Compound & Symmetry & Functional & Absorption cross section per unit volume of a small sphere in water from 400 to 700 nm [μm²/μm³] & Absorption cross section per unit volume of a small sphere in water from 700 to 1350 nm [μm²/μm³] \\
\hline
orthorhombic Sn$_{2}$Mg$_{5}$Sr & #71 & r2SCAN meta-GGA & 10 & 3.4 \\